Simulation summary

| Crystal | System | Theory | Remark | Result |
|---|---|---|---|---|
| α-cristobalite SiO2(101) with 2.4 OSiMe3 and 2.4 OH per nm² | etch step (*O)Si(CH3)3 + H2O(g) → (*O)Si(CH3)2(OH) + CH4(g) (H2O replacing CH3), 1.63 nm² cell | r²SCAN+rVV10 | - | QTAIM charge of the reacting Si atom in the transition state 3.08 e; QTAIM charge of the reacting C atom in the transition state -0.57 e; QTAIM charge of the reacting O atom in the transition state -1.38 e; QTAIM charge of the reacting H atom in the transition state 0.57 e |
| amorphous Si₃N₄, surface groups: 4.3 NH₂/nm² + 4.3 NH/nm² | reaction [C5H7O2]* + MoOF4 → F* + [C5H7O2]MoOF3 at a full inhibitor layer of acetylacetone (enol) (bound by Hacac + NH2* → C5H7O2* + NH3; 3.4 per nm²), 1.16 nm² cell | r²SCAN+rVV10 | one patch of a glass that a learned potential made; the slab has a lower form | Bader net atomic charge of the reacting Si at the saddle point 3.14 e; Bader net atomic charge of the reacting O at the saddle point -1.29 e; Bader net atomic charge of the reacting Mo at the saddle point 2.94 e; Bader net atomic charge of the reacting F at the saddle point -0.71 e |